Calculated properties

Calculations on the reaction RuO(dmbd)* → RuO* + dmbd* on Ru(10-15) (dmbd: 2,3-dimethylbutadiene) with harmonic transition-state theory on rev-vdW-DF2 (remark: this method missed its lab check on barriers) yield a log10 of the forward rate coefficient in s⁻¹ at 200 °C of 10.1, a log10 of the forward rate coefficient in s⁻¹ at 300 °C of 10.6, a log10 of the forward rate coefficient in s⁻¹ at 400 °C of 11.0 and a common logarithm of the rate constant of the back reaction in s⁻¹ per site, at 300 °C and unit coverages of 5.6. Calculations on the reaction MoF6* → MoF5* + F* on Mo(110) precovered with 5.3 CH3 per nm² (1.12 nm² cell) with harmonic transition-state theory on optB88-vdW//rev-vdW-DF2 (remark: the same calculation in rev-vdW-DF2 missed its lab check on clean surfaces' barriers; the barrier may be too high, as the path starts above the reactants' lowest state; may be too fast, as any rise to the separated fragments isn't counted) yield a log10 of the forward rate coefficient in s⁻¹ at 200 °C of 7.4, a log10 of the forward rate coefficient in s⁻¹ at 300 °C of 8.3, a log10 of the forward rate coefficient in s⁻¹ at 400 °C of 9.0 and a log10(sr) at 300 °C, with sr the reactive sticking coefficient without blocking by the layer of 0.0. With harmonic transition-state theory on optB88-vdW//rev-vdW-DF2, we obtain for the reaction CHCHCHCHC* + O* → CCHCHCHC* + OH* on Rh(111) (remark: the same calculation in rev-vdW-DF2 missed its lab check on barriers) a log10(kf/s⁻¹) at 200 °C, per site at unit coverages of 0.0, a log10(kf/s⁻¹) at 300 °C, per site at unit coverages of 2.4, a log10(kf/s⁻¹) at 400 °C, per site at unit coverages of 4.2 and a common logarithm of the rate constant of the back reaction in s⁻¹ per site, at 300 °C and unit coverages of 1.8. Calculations on surface decomposition of CHNH2* to CNH2* + H* on the Si termination of tetragonal-phase WSi2(112) with harmonic transition-state theory on optB88-vdW//rev-vdW-DF2 (remark: the same calculation in rev-vdW-DF2 missed its lab check on barriers; the surface itself rearranges) yield a log10 of the forward rate coefficient in s⁻¹ at 200 °C of 4.0, a log10 of the forward rate coefficient in s⁻¹ at 300 °C of 5.7 and a log10 of the forward rate coefficient in s⁻¹ at 400 °C of 6.8. With harmonic transition-state theory on rev-vdW-DF2, we obtain for the reaction O3* → O2* + O* on Ir(111) precovered with 1.2 (MeCp) per nm² (1.61 nm² cell) (remark: this method missed its lab check on clean surfaces' barriers; an adsorbed state may be short-lived; it may split as it lands; no saddle, as the path falls straight to the products) a log10 of the forward rate coefficient in s⁻¹ at 200 °C of 12.5, a log10 of the forward rate coefficient in s⁻¹ at 300 °C of 12.5 and a log10 of the forward rate coefficient in s⁻¹ at 400 °C of 12.4. Calculations on SiHBr* dissociation to SiBr* and H* on C54-phase TiSi2(131) with mixed Si/Ti termination (indexed with a < b < c) with harmonic transition-state theory on RPBE//rev-vdW-DF2 (remark: further bonds break past the saddle) yield a log10 of the forward rate coefficient in s⁻¹ at 200 °C of 5.0, a log10 of the forward rate coefficient in s⁻¹ at 300 °C of 6.6 and a log10 of the forward rate coefficient in s⁻¹ at 400 °C of 7.7. With harmonic transition-state theory on RPBE//rev-vdW-DF2, we obtain for the surface dissociation step SiF3I* + * → SiF3* + I* on Ni/Si-terminated NiSi(111) (remark: the reactant is unbound in this method, so this means little) a log10 of the forward rate coefficient in s⁻¹ at 200 °C of 7.3, a log10 of the forward rate coefficient in s⁻¹ at 300 °C of 8.2 and a log10 of the forward rate coefficient in s⁻¹ at 400 °C of 8.8.